* gaseous Ge(Me-amd)2, name: bis(N,N'-dimethylacetamidinato)germanium: binary-encounter-Bethe (BEB) theory on G0W0 levels//ωB97X-D3(BJ) (remark: not checked against measurements) total ionization cross section at an incident electron energy of 50 eV 35.4 Å², total ionization cross section at an incident electron energy of 70 eV 37.0 Å², total ionization cross section at an incident electron energy of 100 eV 35.7 Å², total ionization cross section at an incident electron energy of 200 eV 28.0 Å², total ionization cross section at an incident electron energy of 500 eV 16.3 Å², total ionization cross section at an incident electron energy of 1000 eV 9.82 Å²
* gaseous Ge(dmamp), name: (1-dimethylamino-2-methyl-2-propoxo)germanium: binary-encounter-Bethe (BEB) theory on G0W0 levels//ωB97X-D3(BJ) (remark: not checked against measurements) total ionization cross section at an incident electron energy of 50 eV 24.6 Å², total ionization cross section at an incident electron energy of 70 eV 25.7 Å², total ionization cross section at an incident electron energy of 100 eV 24.8 Å², total ionization cross section at an incident electron energy of 200 eV 19.4 Å², total ionization cross section at an incident electron energy of 500 eV 11.3 Å², total ionization cross section at an incident electron energy of 1000 eV 6.82 Å²
* gaseous Ir(CO)(N2), name: carbonyl(dinitrogen)iridium: binary-encounter-Bethe (BEB) theory on G0W0 levels//ωB97X-D3(BJ) (remark: not checked against measurements) total ionization cross section at an incident electron energy of 50 eV 12.7 Å², total ionization cross section at an incident electron energy of 70 eV 13.5 Å², total ionization cross section at an incident electron energy of 100 eV 13.3 Å², total ionization cross section at an incident electron energy of 200 eV 10.8 Å², total ionization cross section at an incident electron energy of 500 eV 6.56 Å², total ionization cross section at an incident electron energy of 1000 eV 4.02 Å²
* gaseous Ge(NMe2)3, name: tris(dimethylamido)germanium: binary-encounter-Bethe (BEB) theory on G0W0 levels//ωB97X-D3(BJ) (remark: not checked against measurements) total ionization cross section at an incident electron energy of 50 eV 29.1 Å², total ionization cross section at an incident electron energy of 70 eV 30.5 Å², total ionization cross section at an incident electron energy of 100 eV 29.4 Å², total ionization cross section at an incident electron energy of 200 eV 23.0 Å², total ionization cross section at an incident electron energy of 500 eV 13.3 Å², total ionization cross section at an incident electron energy of 1000 eV 8.03 Å²
* gaseous Mn(OH), name: hydroxomanganese: binary-encounter-Bethe (BEB) theory on G0W0 levels//ωB97X-D3(BJ) (remark: not checked against measurements) total ionization cross section at an incident electron energy of 50 eV 5.90 Å², total ionization cross section at an incident electron energy of 70 eV 6.26 Å², total ionization cross section at an incident electron energy of 100 eV 6.26 Å², total ionization cross section at an incident electron energy of 200 eV 5.35 Å², total ionization cross section at an incident electron energy of 500 eV 3.42 Å², total ionization cross section at an incident electron energy of 1000 eV 2.16 Å²
* gaseous NiH(iPr-amd), name: (N,N'-diisopropylacetamidinato)hydridonickel: binary-encounter-Bethe (BEB) theory on G0W0 levels//ωB97X-D3(BJ) (remark: not checked against measurements) total ionization cross section at an incident electron energy of 50 eV 27.3 Å², total ionization cross section at an incident electron energy of 70 eV 29.5 Å², total ionization cross section at an incident electron energy of 100 eV 29.4 Å², total ionization cross section at an incident electron energy of 200 eV 24.4 Å², total ionization cross section at an incident electron energy of 500 eV 14.9 Å², total ionization cross section at an incident electron energy of 1000 eV 9.24 Å²
* gaseous Rh(C4H6), name: (butadiene)rhodium: binary-encounter-Bethe (BEB) theory on G0W0 levels//ωB97X-D3(BJ) (remark: not checked against measurements) total ionization cross section at an incident electron energy of 50 eV 19.1 Å², total ionization cross section at an incident electron energy of 70 eV 19.7 Å², total ionization cross section at an incident electron energy of 100 eV 19.0 Å², total ionization cross section at an incident electron energy of 200 eV 15.0 Å², total ionization cross section at an incident electron energy of 500 eV 8.82 Å², total ionization cross section at an incident electron energy of 1000 eV 5.34 Å²
* gaseous ZrOI, name: iodooxozirconium: binary-encounter-Bethe (BEB) theory on G0W0 levels//ωB97X-D3(BJ) (remark: not checked against measurements) total ionization cross section at an incident electron energy of 50 eV 12.8 Å², total ionization cross section at an incident electron energy of 70 eV 12.8 Å², total ionization cross section at an incident electron energy of 100 eV 12.0 Å², total ionization cross section at an incident electron energy of 200 eV 9.13 Å², total ionization cross section at an incident electron energy of 500 eV 5.22 Å², total ionization cross section at an incident electron energy of 1000 eV 3.13 Å²
* gaseous Sc(SH), name: (sulfanyl)scandium: binary-encounter-Bethe (BEB) theory on G0W0 levels//ωB97X-D3(BJ) (remark: not checked against measurements; a ground state's spin is unsure; spin-contaminated) total ionization cross section at an incident electron energy of 50 eV 10.1 Å², total ionization cross section at an incident electron energy of 70 eV 9.89 Å², total ionization cross section at an incident electron energy of 100 eV 9.12 Å², total ionization cross section at an incident electron energy of 200 eV 6.76 Å², total ionization cross section at an incident electron energy of 500 eV 3.79 Å², total ionization cross section at an incident electron energy of 1000 eV 2.26 Å²
* gaseous Ru(CO)(tBu-dad), name: carbonyl(1,4-di-tert-butyl-1,4-diazabutadiene)ruthenium: binary-encounter-Bethe (BEB) theory on Hartree-Fock orbitals with an ωB97M-V threshold (remark: not checked against measurements; a ground state's spin is unsure) total ionization cross section at an incident electron energy of 50 eV 34.6 Å², total ionization cross section at an incident electron energy of 70 eV 37.0 Å², total ionization cross section at an incident electron energy of 100 eV 36.5 Å², total ionization cross section at an incident electron energy of 200 eV 29.4 Å², total ionization cross section at an incident electron energy of 500 eV 17.5 Å², total ionization cross section at an incident electron energy of 1000 eV 10.7 Å²
* gaseous Mg(NH2)(NHtBu), name: amido(tert-butylamido)magnesium: binary-encounter-Bethe (BEB) theory on G0W0 levels//ωB97X-D3(BJ) (remark: not checked against measurements) total ionization cross section at an incident electron energy of 50 eV 19.7 Å², total ionization cross section at an incident electron energy of 70 eV 20.6 Å², total ionization cross section at an incident electron energy of 100 eV 19.8 Å², total ionization cross section at an incident electron energy of 200 eV 15.4 Å², total ionization cross section at an incident electron energy of 500 eV 8.94 Å², total ionization cross section at an incident electron energy of 1000 eV 5.38 Å²
* gaseous HfCp(NH2)2, name: diamido(cyclopentadienyl)hafnium: binary-encounter-Bethe (BEB) theory on G0W0 levels//ωB97X-D3(BJ) (remark: not checked against measurements) total ionization cross section at an incident electron energy of 50 eV 23.1 Å², total ionization cross section at an incident electron energy of 70 eV 23.9 Å², total ionization cross section at an incident electron energy of 100 eV 23.0 Å², total ionization cross section at an incident electron energy of 200 eV 18.0 Å², total ionization cross section at an incident electron energy of 500 eV 10.4 Å², total ionization cross section at an incident electron energy of 1000 eV 6.30 Å²
* gaseous W(CO)5(PMe3), name: pentacarbonyl(trimethylphosphine)tungsten: binary-encounter-Bethe (BEB) theory on Hartree-Fock orbitals with an ωB97M-V threshold (remark: not checked against measurements) total ionization cross section at an incident electron energy of 50 eV 27.4 Å², total ionization cross section at an incident electron energy of 70 eV 29.7 Å², total ionization cross section at an incident electron energy of 100 eV 29.6 Å², total ionization cross section at an incident electron energy of 200 eV 24.3 Å², total ionization cross section at an incident electron energy of 500 eV 14.6 Å², total ionization cross section at an incident electron energy of 1000 eV 8.98 Å²
* gaseous ZrCl(OMe)2, name: chlorodimethoxozirconium: binary-encounter-Bethe (BEB) theory on G0W0 levels//ωB97X-D3(BJ) (remark: not checked against measurements) total ionization cross section at an incident electron energy of 50 eV 17.2 Å², total ionization cross section at an incident electron energy of 70 eV 18.2 Å², total ionization cross section at an incident electron energy of 100 eV 17.8 Å², total ionization cross section at an incident electron energy of 200 eV 14.2 Å², total ionization cross section at an incident electron energy of 500 eV 8.43 Å², total ionization cross section at an incident electron energy of 1000 eV 5.12 Å²
* gaseous RuCp2, name: bis(cyclopentadienyl)ruthenium: binary-encounter-Bethe (BEB) theory on G0W0 levels//ωB97X-D3(BJ) (remark: not checked against measurements) total ionization cross section at an incident electron energy of 50 eV 31.0 Å², total ionization cross section at an incident electron energy of 70 eV 32.2 Å², total ionization cross section at an incident electron energy of 100 eV 31.1 Å², total ionization cross section at an incident electron energy of 200 eV 24.4 Å², total ionization cross section at an incident electron energy of 500 eV 14.3 Å², total ionization cross section at an incident electron energy of 1000 eV 8.63 Å²
* gaseous AlH(NH2), name: amidohydridoaluminium: binary-encounter-Bethe (BEB) theory on G0W0 levels//ωB97X-D3(BJ) (remark: not checked against measurements) total ionization cross section at an incident electron energy of 50 eV 6.76 Å², total ionization cross section at an incident electron energy of 70 eV 6.79 Å², total ionization cross section at an incident electron energy of 100 eV 6.33 Å², total ionization cross section at an incident electron energy of 200 eV 4.75 Å², total ionization cross section at an incident electron energy of 500 eV 2.68 Å², total ionization cross section at an incident electron energy of 1000 eV 1.60 Å²
* gaseous CaH, name: calcium monohydride: binary-encounter-Bethe (BEB) theory on G0W0 levels//ωB97X-D3(BJ) (remark: not checked against measurements) total ionization cross section at an incident electron energy of 50 eV 6.22 Å², total ionization cross section at an incident electron energy of 70 eV 5.51 Å², total ionization cross section at an incident electron energy of 100 eV 4.63 Å², total ionization cross section at an incident electron energy of 200 eV 3.02 Å², total ionization cross section at an incident electron energy of 500 eV 1.53 Å², total ionization cross section at an incident electron energy of 1000 eV 0.875 Å²
* gaseous TaCl4, name: tantalum tetrachloride: binary-encounter-Bethe (BEB) theory on G0W0 levels//ωB97X-D3(BJ) (remark: not checked against measurements) total ionization cross section at an incident electron energy of 50 eV 17.4 Å², total ionization cross section at an incident electron energy of 70 eV 18.0 Å², total ionization cross section at an incident electron energy of 100 eV 17.3 Å², total ionization cross section at an incident electron energy of 200 eV 13.3 Å², total ionization cross section at an incident electron energy of 500 eV 7.65 Å², total ionization cross section at an incident electron energy of 1000 eV 4.59 Å²
* gaseous Mo(CO)2, name: dicarbonylmolybdenum: binary-encounter-Bethe (BEB) theory on G0W0 levels//ωB97X-D3(BJ) (remark: not checked against measurements; a ground state's spin is unsure) total ionization cross section at an incident electron energy of 50 eV 13.0 Å², total ionization cross section at an incident electron energy of 70 eV 13.7 Å², total ionization cross section at an incident electron energy of 100 eV 13.4 Å², total ionization cross section at an incident electron energy of 200 eV 10.8 Å², total ionization cross section at an incident electron energy of 500 eV 6.50 Å², total ionization cross section at an incident electron energy of 1000 eV 3.98 Å²
* gaseous Ti(OtBu)2, name: bis(tert-butoxo)titanium: binary-encounter-Bethe (BEB) theory on G0W0 levels//ωB97X-D3(BJ) (remark: not checked against measurements) total ionization cross section at an incident electron energy of 50 eV 29.8 Å², total ionization cross section at an incident electron energy of 70 eV 31.7 Å², total ionization cross section at an incident electron energy of 100 eV 31.0 Å², total ionization cross section at an incident electron energy of 200 eV 24.8 Å², total ionization cross section at an incident electron energy of 500 eV 14.7 Å², total ionization cross section at an incident electron energy of 1000 eV 8.93 Å²